orthorhombic ZrTi₃Fe₄H₄ (space group Fmm2) by r²SCAN+rVV10 (remark: doubtful: the cells may be in different spin or electronic states, so their differences needn't come from the stated change) → density of states within about 0.4 eV of the Fermi level 0.554 states/eV per atom, energy of mixing from TiFeH and ZrFeH in the Pmma structure 53.70 meV/atom
tetragonal NiAuSn₄ (space group P4/mmm), neutral Cᵢ defect, 24-atom cell, from the pure elements by SevenNet-0 (machine-learned potential) → defect formation energy 2.98 eV
SrTiF6 (space group R-3m), (11-20) surface, 3.6 Å film by HISS (remark: doubtful: it includes the strain energy of another functional's geometry) → surface energy 0.19 J/m2
In₄Se₃S, Ga_In defect (site 1 of 4) in a sheet, 25% Ga by HSE06 → lattice constant a 3.931 Å, lattice constant b 6.807 Å, height between the outermost atoms 5.205 Å, mean distance from the doped site to its 4 nearest neighbours 2.504 Å, change in area per atom -3.399 %
InS (space group R-3m), sheet, 3 layers by rVV10 → hole mass (harmonic mean over directions) 2.656 m_e
triclinic Mn₂CuAs₂O₈ (space group P1̄), neutral Va_O defect (site 4 of 4), 26-atom cell by PBE0-1/3 (remark: doubtful) → calculated widest gap near the Fermi level 4.633 eV
monoclinic InBiS (space group C2/m), nanosheet, 2 layers by rVV10 → hole mass (harmonic mean over directions) 0.143 m_e
(001)-oriented tetragonal Ag₈In surface (space group I4/mmm), 6.2 Å film by r2SCAN → surface energy 0.95 J/m2